{"compound": "m-zirconium oxide", "system": "missing O atom, charge -1, spin 1/2, on the O site with 4 Zr at a mean 2.21 Å, about C1 symmetry, nucleus: Zr with 6 O at 2.03 to 2.32 Å, 3.31 Å from the atom with the most spin", "method": "r2SCAN on HSE06 geometries", "remark": "hardly checked against measurements for such a metal; the orbital term is left out, and may be large; the isotropic part lacks core polarization; in a test radical the isotropic part was over 25% off the all-electron value", "⁹¹Zr dipolar hyperfine term T (A∥ = a_iso + 2T) [MHz]": 3.30}